Ba$_2$LaAsO$_6$ [#225]
functional: r2SCAN
remark: doubtful: it includes the strain energy of another functional's geometry
formation energy: -2.80 eV/atom

CSi$_3$ [#115]
functional: MACE-MPA-0 (machine-learned potential)
remark: doubtful: it relaxed to a cell whose proportions differ from the given one's by over 8%
volume: 14.4 Å³/atom

TiAl [P-6m2], at 12 GPa
functional: AM05
lowest optical phonon at the zone centre (negative if imaginary): 198.0 cm⁻¹

HfWMo2N4 [C2/m], under biaxial strain of +3% in the (001) plane, other dimensions fixed
functional: AM05
density of states within about 0.2 eV of the Fermi level: 0.379 states/eV per atom

PbGe2C [P3m1], at 4 GPa
functional: r2SCAN+rVV10
volume: 18.3 Å³/atom

ordered In$_{0.5}$Ga$_{0.5}$P$_{0.5}$Sb$_{0.5}$ [#25]
functional: vdW-DF-cx
volume: 27.7 Å³/atom

Nb$_4$CN$_3$ [#6], -1.5% biaxial strain parallel to (100)
functional: PBE
density of states within about 0.2 eV of the Fermi level: 0.448 states/eV per atom
energy relative to the unstrained cell: 3.450 meV/atom
mean in-plane stress, positive in tension: -2.796 GPa

Ni3Zn3GaSb [Amm2]
functional: PBEsol
lattice constant a: 4.225 Å
lattice constant b: 5.411 Å
lattice constant c: 9.409 Å
density: 8.704 g/cm³
mean distance to the nearest neighbour: 2.504 Å
shortest distance from Ga to its first shell of neighbours: 2.476 Å